Simulation summary

| Crystal | Symmetry | Case | Method | Remark | Result |
|---|---|---|---|---|---|
| cubic Y2O3 | Ia-3 | Co on Y's site, on the Y site with 6 O neighbours at a mean 2.28 Å, net spin 3 μB at charge -1 and 2 μB at charge -2, in a metastable form at charge -1 | r2SCAN meta-GGA | such energies were too low in their lab check | vertical photoionization energy (electron release from charge -2) 2.09 eV |
| polar Pca2₁ ZrO$_2$ with cation-site fractions of 3.12% Ge and 3.12% Ti | - | σ = 0, Zr$_{30}$GeTiO$_{64}$ SQS (one configuration), lowest path found for P reversal of 32 f.u., no constraint on the path | HSE06 on r²SCAN+rVV10 geometries | not checked against measurements | switching barrier 9.5 meV per formula unit |
| alpha-alumina | R$\bar{3}$c | lanthanum at the aluminum position next to calcium at the aluminum position, charge 0, spin 1/2, about C1 symmetry, nucleus: O with 2 Al at 1.87 to 1.92 Å, 1 O at 2.14 Å, 1 La at 2.18 Å and 1 Ca at 2.24 Å, 2.14 Å from the atom with the most spin | HSE06 hybrid DFT | - | net p spin on the atom (in its PAW sphere) 0.361 electrons |
| ZrSiO$_4$ in non-crystalline form | - | one Kr atom | transition-state theory on rev-vdW-DF2 on r²SCAN+rVV10 geometries | not checked against measurements; a learned potential made the glass; uncertain by an order of magnitude or more; a real film may be far more permeable; in some cells what the saddle joins is unconfirmed | log10 of the permeability in mol/(m s Pa) (dilute gas, 25 °C, median over 5 cells) -70.1; log10 of the permeability in mol/(m s Pa) (dilute gas, 200 °C, median over 5 cells) -49.5; log10 of the permeability in mol/(m s Pa) (dilute gas, 400 °C, median over 5 cells) -39.1; log10 of the permeability in mol/(m s Pa) (dilute gas, 900 °C, median over 5 cells) -28.6 |
| the reaction NH3* + F* → NH2* + HF* on Hf/N-terminated HfN(100) | - | - | harmonic transition-state theory on optB88-vdW//rev-vdW-DF2 | the same calculation in rev-vdW-DF2 missed its lab check on barriers; freeing the products takes more than this barrier; the path's real top is probably higher; only an estimate, as no saddle converged; a reactant or product has no intact minimum | log10 of the forward rate constant in s⁻¹ (200 °C, per site at unit coverages) -5.0; log10 of the forward rate constant in s⁻¹ (300 °C, per site at unit coverages) -1.9; log10 of the forward rate constant in s⁻¹ (400 °C, per site at unit coverages) 0.2 |
| cubic ruthenium monosilicide | Pm$\bar{3}$m | vacancy-mediated migration of osmium, Os substituting for Si together with an Si vacancy as the initial state, whose lowest-energy solute-vacancy complex places Os on an Ru site | PBEsol on r²SCAN geometries | not checked against measurements; may not be converged with the cell's size; the host rearranges differently round the pair and the lone vacancy | solute-vacancy binding energy (positive if they attract) 0.60 eV |
| periclase (magnesium oxide) | - | nitrogen at the oxygen position next to lithium at the magnesium position, charge 0, spin 1, about C2v symmetry, nucleus: Li with 5 O at 1.96 to 2.16 Å and 1 N at 2.28 Å, part of the defect, 2.28 Å from the atom with the most spin | DD-PBE0 on HSE06 geometries | - | isotropic ⁷Li hyperfine coupling a 0.15 MHz; axial ⁷Li hyperfine coupling b (A∥ = a + 2b) 2.47 MHz; quadrupole coupling eQVzz/h of ⁷Li 0.04 MHz; net spin on the atom (in its Voronoi cell) 0.018 electrons |
| wurtzite zinc oxide | - | magnesium at the zinc position next to copper at the zinc position, charge 0, spin 1/2, about C1 symmetry, nucleus: O with 3 Zn at 1.96 to 1.97 Å and 1 Cu at 1.99 Å, 1.99 Å from the atom with the most spin | DD-PBE0 on HSE06 geometries | - | isotropic ¹⁷O hyperfine coupling a -6.41 MHz; axial ¹⁷O hyperfine coupling b (A∥ = a + 2b) -5.76 MHz; quadrupole coupling eQVzz/h of ¹⁷O -0.80 MHz; net spin on the atom (in its Voronoi cell) 0.029 electrons |
| hexagonal lanthanum oxide | - | chromium at the lanthanum position, μ$_{tot}$(q = +1) = 2 μB, μ$_{tot}$(q = 0) = 3 μB | HISS | - | mass-weighted displacement ΔQ between the charge states (+1/0) 2.85 amu^½ Å; largest displacement of an atom between the charge states (+1/0) 0.24 Å |
| monoclinic HfO2 | P21/c | W on Hf's site next to interstitial O, charge -1, spin 1/2, about C1 symmetry, nucleus: O with 1 W at 2.01 Å, 2 Hf at 2.14 to 2.22 Å and 1 O at 2.26 Å, part of the defect, 2.01 Å from the atom with the most spin | r²SCAN on HSE06 geometries | - | quadrupole coupling eQVzz/h of ¹⁷O -3.50 MHz; net spin on the atom (in its Voronoi cell) 0.036 electrons |
| alpha-quartz germanium dioxide | P3$_1$21 | nitrogen at the oxygen position, μ$_{tot}$(q = 0) = 1 μB, μ$_{tot}$(q = -1) = 0 μB | DD-r²SCAN | - | transition level above valence band (0/-1) 4.94 eV; transition level below conduction band (0/-1) 2.88 eV |
| adsorbate-free GaN(10$\bar{1}$0) | - | ordered monolayer of C6H6O (R-OH → RO* + H*, R = phenyl, H* on a surface anion), molecules packed at 3.04 per nm², 1 to a cell | rev-vdW-DF2 | this kind of calculation missed its lab check; such tilts were far too large | tilt of the tails from the surface normal 61 degrees |
| the reaction Zn(C2H5)2Cl* → Zn(C2H5)2* + Cl* on W(110) | - | - | harmonic transition-state theory on r²SCAN+rVV10//rev-vdW-DF2 | the same calculation in rev-vdW-DF2 missed its lab check on barriers; no saddle, as the path falls straight to the products | log10 of the backward rate constant in s⁻¹ (300 °C, per site at unit coverages) -3.7 |
| Ti migration along the fcc Al Σ11 (113)[1$\bar{1}$0] symmetric tilt GB | - | - | DFT (PBEsol) | the same calculation in r2SCAN missed its lab check | segregation energy from its most stable site in bulk Al (negative if bound) -0.05 eV |
| Si(111), with one OH on each top Si atom | - | Hf atom (bonded to 4 Cl, and to 2 O of the surface) of intact adsorbed HfCl4, coverage 0.87 per nm² | r²SCAN ΔSCF on r²SCAN+rVV10 geometries | not checked against measurements; an idealized termination; less sure, as electrons probably drifted into a level that the hole pulls down; less sure for a transition metal in a compound | core-level Hf 4f7/2 binding-energy shift (relative to Hf bonded to 4 Cl in gaseous HfCl4) -2.40 eV; final-state (screening) part of the Hf 4f7/2 shift (relative to Hf bonded to 4 Cl in gaseous HfCl4) -1.53 eV |
| AlN(0001), with NH2 on three in four of the top Al atoms and NH3 on the rest, then modified (NH2 replaced by Cl: 1.0 per nm²) | - | recoil ejection of Cl from the surface, outward normal impulse on the chlorine atom, bound to 1 surface aluminum atom and recessed 0.22 Å from the highest atom, recoil energy 6.736 eV, one trajectory in a 1.00 nm² cell at 0 K | r²SCAN molecular dynamics | - | kinetic energy of the Cl along the normal (at 68.78 fs) 3.38 eV |
| short-circuited capacitor of tetragonal P4mm PbTiO$_3$(001) with Ni-terminated NiAl(001) electrodes | - | 16 cation planes thick, ending in TiO2 below and PbO above, CsCl-type NiAl strained to fit the film, abrupt single-domain model, at the bottom electrode | PBEsol on r²SCAN+rVV10 geometries | the same calculation in r2SCAN+rVV10 missed its lab check; carriers spilled into the film in r2SCAN+rVV10, so barriers and fields reflect a pinned band edge, not the interface; includes any change in the interface's bonding | change in the electron barrier on polarization switching (pointing away from the electrode minus toward it) 1.28 eV |
| (0001) surface of α-quartz SiO$_2$ at 9.7 F nm⁻², after substitution of 2.1 O nm⁻² by 2 F apiece | - | removal of one surface atom as SiF4(g), 1.44 nm² surface cell | HSE06//r²SCAN+rVV10 | not checked against measurements; an upper bound | removal energy (at the easiest site found, with any ligands taken from the surface) 1.18 eV |
| CHCHCHC on Ir(111) with 3.9 preadsorbed N atoms per nm² | - | surface cell area 1.03 nm² | rev-vdW-DF2 | this method missed its lab check on clean surfaces | formation energy (against CH4(g) and H2(g)) 4.38 eV; change in adsorption energy from the clean surface (positive if weaker) 0.84 eV |
| reaction 2 Ni(CH2CHCH2)Cp(g) + 31 Al(CH3)2Cl(g) → Ni2Al3(s) + 25/2 AlCp(g) + 31/2 Al(CH3)Cl2(g) + 97/2 H2(g) | - | - | rev-vdW-DF2 | this method missed its lab check, putting depositions too far uphill | electronic reaction energy 33.04 eV; reaction free energy with each gas at 1 bar (200 °C) 6.81 eV; reaction free energy with each gas at 1 bar (300 °C) 2.97 eV; reaction free energy with each gas at 1 bar (400 °C) -0.96 eV |
| short-circuited capacitor of tetragonal P4mm PbTiO$_3$ (001) between a SrO-terminated SrRuO$_3$(001) bottom electrode and a Pd(001) top electrode | - | 17 cation planes thick, ending in TiO2, cubic perovskite SrRuO3 and fcc Pd strained to fit the film, abrupt single-domain model, polarized toward the top interface | r²SCAN+rVV10 | not checked against measurements | out-of-plane strain in the film's middle (relative to the bulk at the same in-plane lattice) -4.2 %; mean out-of-plane polar cation-anion offset in the bulk 0.41 Å |
| amorphous In-Zn oxide (In:Zn = 1:1) | - | O atom (bonded to 3 In and 1 Zn; 2.87 Å from the defect) at an O vacancy (charge 0; the missing O was bonded to 2 In and 2 Zn; nearest metals In at 1.7 Å, In at 2.0 Å, Zn at 2.1 Å, Zn at 2.5 Å and In at 3.6 Å) | LAK on r²SCAN geometries | such values missed their lab check; a learned potential made the glass; the sign means little, as η is near 1 | quadrupole coupling C_Q of ¹⁷O 1.67 MHz |
| Ge(111) whose top-layer Ge atoms each carry one H | - | etch step I(g) → I (on its neighbour Ge), with the surface's Ge-Ge (the named bond) parted, which frees GeI3 (the first reaction of I• near the Ge-Ge back bond of (*Ge)GeI3), 1.25 nm² surface cell | transition-state theory on HSE06-D3(BJ)//r²SCAN+rVV10 with a ωB97M-V cluster correction | r2SCAN+rVV10 missed its lab check on barriers; a barrierless path may exist; a lower path may exist; another bond may react more easily; semilocal DFT tends to lower or remove radicals' barriers | log10 of the rate constant of crossing the barrier in s⁻¹ (from the adsorbed state, 25 °C) -4.2; log10 of the rate constant of crossing the barrier in s⁻¹ (from the adsorbed state, 250 °C) 3.0; log10 of the rate constant of crossing the barrier in s⁻¹ (from the adsorbed state, 600 °C) 6.9 |
| clean Si$_{0.5}$Ge$_{0.5}$(100)-p(2×2) with buckled dimers | - | As atom (bonded to 3 H, and to Si of the surface) of intact adsorbed AsH3, adsorbed at a surface density of 0.82 × 10¹⁴ per cm² | HSE06 ΔSCF on r²SCAN+rVV10 geometries | its lab check passed, but had no case like this; one random arrangement of the alloy; its calibration, in a metal, may not carry over; at best metastable, as a reacted form is lower | core-level As 3d5/2 binding energy (from the vacuum level of the adsorbate-free surface, calibrated to one measured line) 48.51 eV |
| CH$_3$CH$_2$OH(ads) → CH$_3$CH$_2$O(ads) + H(ads) on Ru(0001) with 2.9 nm⁻² of preadsorbed trimethylenemethane | - | 1.02 nm² cell, tmm: trimethylenemethane | rev-vdW-DF2 | not checked against measurements | reaction energy (each species adsorbed separately) -0.43 eV |
| gas-phase dissociative ionization e⁻ + MgH(NEt2) → Mg(NEt2)⁺ (rearranged) + H + 2 e⁻ | - | - | B2GP-PLYP-D3(BJ)//ωB97X-D3(BJ) | not checked against measurements | thermochemical threshold energy at 0 K 9.49 eV |
| amorphous In-Ga-Zn oxide (In:Ga:Zn = 1:3:2) | - | O atom (bonded to 1 In, 1 Ga and 2 Zn at 1.86 to 2.26 Å), defect-free, quenched sample 8 | LAK on r²SCAN geometries | such values missed their lab check; a learned potential made the glass | quadrupole coupling C_Q of ¹⁷O -2.45 MHz |
| SiHCl$_3$ adsorbed at 4.0 N(CH$_3$)$_2$ nm⁻² precoverage on the Si-terminated tetragonal WSi$_2$(112) surface | - | surface cell area 1.24 nm² | rev-vdW-DF2 | - | net Bader charge on the adsorbate -0.01 e; work function change on adsorption 0.23 eV; highest harmonic wavenumber of the adsorbate 2204 cm-1 |
| Hf atom inserted into amorphous InGaZnO$_4$ | - | total charge +4, E$_F$ halfway between the band edges, sample mean over cells with the metal at each cell's lowest-energy site | PBEsol on r²SCAN geometries | not checked against measurements; a learned potential made the glass | solution energy (against bulk Hf) -8.47 eV; solution energy (against a free Hf atom) -15.53 eV |
| a free-standing (100) film of 6 cation layers cut from non-polar orthorhombic (Pbcn) Hf0.5Zr0.5O2 | - | indexed on a 4.9 × 5.7 × 5.2 Å cell, Hf and Zr in alternate planes, with 1 × (O replaced by NH) on each face per 30 Å² cell | HSE06 on r²SCAN+rVV10 geometries | not checked against measurements; it may have no barrier to the lower form; sensitive to the arrangement of H; only metastable; the k-mesh can miss a band edge | ionisation energy (mean of both faces) 6.78 eV; electron affinity (mean of both faces) 1.89 eV; calculated band gap (counting any surface states) 4.88 eV |
| atomic Si adsorbed on Si-terminated PtSi(011) (axes b < a < c) precovered with 15.8 Si per nm² | - | surface cell area 1.58 nm² | rev-vdW-DF2 | the search may have missed a lower arrangement of the layer | net Bader charge on the adsorbate 0.23 e; work function change on adsorption -0.02 eV; highest harmonic wavenumber of the adsorbate 299 cm-1 |
| gas-phase dissociative ionization e⁻ + SiF4(NHMe2) → SiF4 + HNMe2⁺ + 2 e⁻ | - | - | CCSD(T)//ωB97X-D3(BJ) | not checked against measurements | thermochemical threshold energy at 0 K 8.81 eV |